DFT results

[PET-MAD-S 1.6 (machine-learned potential)] HfRuP (P-62m), -1% biaxial strain in the (11-20) plane: energy difference ΔE with respect to the unstrained lattice = 3.136 meV per atom, mean in-plane stress σ∥ (positive = tensile) = -3.480 GPa